Calculated properties

bare, unpassivated (110) InP, surface In atom (bonded to 3 P, and to Cl of the adsorbate; 0.3 Å below the adsorbate-free surface's top heavy atom) beside the adsorbed product of the step MoO2Cl2 → MoO2Cl* + Cl*, at a coverage of 0.68/nm² by PBEsol ΔSCF on r2SCAN+rVV10 geometries (remark: its lab check passed, but had no case like this; the product may have lower forms) -> In 3d5/2 binding energy shift relative to the substrate peak 0.15 eV
C-type Y2O3, substitutional zinc on the yttrium site, 24d site, 6-fold O coordination, mean distance 2.28 Å by DD-RSH-CAM (remark: the carriers may be the host's own; a charge may not be stable; the host's gap may be too wide; this method missed its lab check) -> ε(-1/-3) − Ev 6.46 eV, Ec − ε(-1/-3) 0.62 eV
Ni substituting for Si at the Σ11 (113)[1-10] symmetric tilt grain boundary in fluorite CoSi2, solute concentration per unit boundary area: 2.13 nm⁻² by r2SCAN + Landauer transport (remark: this method missed its lab check on pure metals' clean boundaries; may not be converged) -> excess specific resistance relative to the clean boundary -0.5 fΩ m², AR 1.48 fΩ m², mean probability of electron backscattering at the interface 54.3 %, specific Landauer conductance (per unit area) 0.3663 ×10¹⁵ S/m²
amorphous indium gallium oxide with an atomic In:Ga ratio of 3:1, O atom (neighbours In at 2.06 Å (which has 4 O), In at 2.09 Å (6 O), Ga at 2.18 Å (5 O), In at 2.22 Å (5 O)), no defects, quench #2, broadening = 1 eV, energy calibrated to expt. ZnO peak by LAK with a full core hole on r2SCAN geometries (remark: such values missed their lab check; a learned potential made the glass) -> O K-edge absorption onset at a cross section of 0.25 Mb 531.64 eV, E_centroid (O K-edge XAS, 528–548 eV) 538.30 eV, energy position of peak 1 of 3 in the O K-edge X-ray absorption near-edge structure 533.4 eV, position of the 2nd of 3 oxygen K-edge absorption peaks 537.2 eV, O K-edge absorption peak energy (3rd of 3 peaks) 540.5 eV
monoclinic HfO2(001) on amorphous SiO2, O atom (bonded to 1 Si at 1.71 Å and 2 Hf at 2.07 to 2.16 Å; 3.0 Å from the defect's centre; 0.2 Å into the monoclinic HfO2 from the interface) at interstitial H (charge +1; 2.2 Å into the amorphous SiO2 from the interface) in a stack by r2SCAN ΔSCF on HSE06 geometries (remark: atoms' shifts narrowly missed their lab check; one small model of the interface; includes a wider rearrangement of the stack) -> shift in the oxygen 1s binding energy from its average in the interior of the monoclinic HfO2 in the structure without the defect 1.23 eV
surface-fluorinated α-Al2O3(0001) having 15.3 bridge-bonded F/nm² and then taking up 4.4 HF/nm², removal of one surface atom as AlF3(g), surface area of 1.37 nm² per cell by rev-vdW-DF2//r2SCAN+rVV10 (remark: not checked against measurements; a rebuilt layer, which a real surface needn't reach; an upper bound) -> minimum removal energy over the sites sampled, any ligands coming from the surface 2.85 eV
BBB adsorbed on Ru(10-15) by rev-vdW-DF2 (remark: this method missed its lab check) -> formation energy referenced to gas-phase BH3 and H2 -4.95 eV
ZnInGaO4 (space group R3m, rhombohedral), silver at an interstitial site by r2SCAN with HSE06 band edges (remark: a lower state may be missing) -> E_ZPL (electron capture, initial charge +2) 2.13 eV, structural relaxation energy after a defect of charge +2 captures an electron 0.82 eV, average phonon energy for electron capture in charge state +2 56 meV, Huang–Rhys factor (lower bound) for electron capture in the +2 charge state 14.8, classical energy barrier to non-radiative electron capture by the defect in charge state +2 0.52 eV, emission linewidth at room temperature for electron capture by the +2 charge state 0.57 eV
chlorinated monoclinic HfO2(-111), with 2.3 terminal Cl and 6.9 bridging Cl per nm², recoil ejection of Cl from the surface, single trajectory, Cl bonded to 2 Hf atoms of the slab and 0.69 Å lower than the highest atom, given 6.276 eV of kinetic energy along the outward normal, 1.31 nm² supercell, T = 0 K by r2SCAN molecular dynamics -> largest force drawing Cl back toward the surface 2.52 eV/Å, vertical distance risen by Cl at the point of strongest force 0.79 Å, ejection angle from the surface normal as the Cl clears the surface 18 deg, E_kin,∥(Cl) on clearing the surface 0.09 eV, kinetic energy in the slab upon escape of the chlorine atom 0.34 eV, greatest atomic displacement in the substrate at the instant the recoiling Cl escapes 0.67 Å
O vacancy with 2 Al in place of Zr and Hf beside it near the interface of orthorhombic Hf0.5Zr0.5O2(100) on amorphous SiO2, at a depth of 0.7 Å in orthorhombic Hf0.5Zr0.5O2, measured from interface 1 by HSE06 (remark: one site in one model; one charge is only metastable; this method missed its lab check) -> (0/-1) charge transition level above the VBM of orthorhombic Hf0.5Zr0.5O2 5.95 eV
ZnO (P63mc) with Mg on 1.39% of the Zn sites (5.9×10²⁰ cm⁻³), periodic array of neutral dopants, at the undoped r2SCAN lattice, no spin-orbit coupling by TASK on r2SCAN geometries (remark: not checked against measurements) -> scattering potential of the dopant for conduction electrons (product of cell volume and r.m.s. matrix element, wave vector change 0.40 Å⁻¹, 0.54 eV from the band edge) 36 eV Å³
Al/Ni-terminated NiAl(110) with adsorbed NH2CH2CH2NH by rev-vdW-DF2 (remark: this method missed its lab check) -> formation energy w.r.t. NH3(g) + CH4(g) + H2(g) 1.12 eV
the gas-phase dissociative electron attachment e⁻ + GaH(OiPr) → Ga(OiPr) + H⁻ by r2SCAN-D4//ωB97X-D3(BJ) (remark: not checked against measurements) -> thermodynamic threshold (T = 0 K) 0.52 eV
4H-SiC, substitutional titanium on the silicon site, polytype 4H, Si_k site, neutral charge state, directional average by HSE06 (partly with r2SCAN force constants) + T-matrix and Boltzmann transport (remark: the same calculation in r2SCAN missed its lab check; from a small supercell, whose images affect the defect strongly) -> defect density required to reduce the lattice thermal conductivity by 10% at room temperature 6.3e+18 per cm³, defect density required to reduce the lattice thermal conductivity by 50% at room temperature 1.3e+20 per cm³
etch reaction of SiH2(SiH3)-SiH3 with NH4⁺/F⁻ (silicon cluster model, Si-Si bond breaking, aqueous), microsolvated by 3 additional H2O, c(preassociated etchant) = 1 mol/L, associative path by r2SCAN-D4/SMD//B3LYP-D4 (remark: this method missed its lab check) -> activation free energy at 25 °C (largest rise from the reactants or any earlier minimum) 107.9 kJ/mol, lg(k/s⁻¹) per bond from Eyring theory at 25 °C and c(preassociated etchant) = 1 mol/L -6.1
gaseous SiMe2(vinyl), name: dimethyl(vinyl)silicon by ωB97M-V//ωB97X-D3(BJ) -> Si 3p character of the orbital vacated on vertical ionization 61 %, C 2p character of the orbital vacated on vertical ionization 18 %, Si 3s character of the orbital vacated on vertical ionization 10 %, H 1s character of the orbital vacated on vertical ionization 7 %, RMS radius of the orbital vacated by vertical ionization 1.9 Å
amorphous SiO2 with a surface OH concentration of 4.1 × 10¹⁴ cm⁻², etch step (*O)SiF3 + H2O(g) + H2O(g) → *OH + H2O(g) + SiF3(OH)(g) (H2O breaking the last Si-O back bond, with a second H2O as the proton's relay; once the site has reacted with 2 HF), Si site with initial Si-F bond lengths of 1.56, 1.57 and 1.57 Å and Si-O of 1.60 Å, cleavage of the 1.60 Å bond, 1.45 nm² surface cell by HSE06-D3(BJ)//r2SCAN+rVV10 (remark: not checked against measurements; one patch of a glass that a learned potential made; one site of one small amorphous model; the surface is metastable, as it has a lower form) -> combined adsorption energy E_ads of both molecules in the pre-reaction complex (negative if favourable) -1.16 eV, E(separated products) − E(separated reactants) 0.16 eV, E(adsorbed products) − E(separated reactants) -0.73 eV, E_des (both gaseous products together) 0.89 eV
CuAl2 (space group I4/mcm, tetragonal), randomly distributed substitutional Cu on Al sites, 18% of Al sites, equivalent to 11.9 per 100 total lattice sites, no thermal vibrations, isotropic average by r2SCAN + Kubo-Greenwood on PBEsol geometries (remark: not checked against measurements; over 15% unsure, as the sampled cells differ; the lattice partly rebuilt itself on relaxing; a cell changed shape, which a film might not allow) -> electrical resistivity in the T → 0 limit 24.5 μΩ cm, specific residual resistivity of the defects ρ0/c 2.1 μΩ cm per % of sites
chlorine–cadmium neutral-atom pair in isolation, lowest electronic state found, interaction energy divided by the bare nuclear Coulomb repulsion by scalar-relativistic r2SCAN (remark: not checked against measurements) -> φ(r = 0.7 Å) 0.0310, φ(r = 0.8 Å) 0.0211, φ(r = 0.9 Å) 0.0145, φ(r = 1 Å) 0.0102, φ(r = 1.1 Å) 0.00728, φ(r = 1.2 Å) 0.00524
clean Ge(001) 2×1, reaction GeH4(g) → GeH3* + H* (dissociative adsorption; GeH3 goes to the Sn atom and H to the Ge atom) at the two atoms of one dimer (bare Ge and bare Sn), A = 2.56 nm² per surface cell by RPBE//r2SCAN+rVV10 (remark: not checked against measurements) -> E_ads before reaction (negative = bound) 0.22 eV, energy of the product at the best site found, relative to the separated reactants -0.73 eV
ZnO, substitutional gold on the zinc site, defect charge -1, Au relaxes away from the ideal site by HSE06 -> on-site spring constant k_min of gold in the most compliant direction 4.4 eV/Å², intermediate principal value of the onsite force-constant tensor Φii of the gold atom 6.7 eV/Å², on-site spring constant k_max of gold in the direction of greatest stiffness 22.8 eV/Å²
amorphous In-Ga-Zn oxide (In:Ga:Zn = 2:1:1), Zn atom (bonded to 5 O and 1 H; to 5 O without the defect; 1.81 Å from the defect) at interstitial H (charge -1; as H on metal; nearest metals Zn at 1.7 Å, Zn at 1.8 Å, In at 2.1 Å, In at 3.1 Å and In at 3.3 Å) by HSE06 on r2SCAN geometries (remark: such values missed their lab check; a learned potential made the glass; usually not the lowest form at this charge) -> electric quadrupole interaction constant C_Q(⁶⁷Zn) -10.5 MHz
h-BN-like GaN with 50% Sc substitution on the cation sublattice, layers constrained to be planar, zero pressure, one Ga24Sc24N48 SQS by PBEsol -> cell length a 3.520 Å, c-axis length 4.488 Å
SiHBr adsorbed on the Si-terminated (112) surface of tetragonal MoSi2 by r2SCAN+rVV10//rev-vdW-DF2 (remark: the same calculation in rev-vdW-DF2 missed its lab check) -> formation energy w.r.t. SiH4(g) + HBr(g) + H2(g) -1.63 eV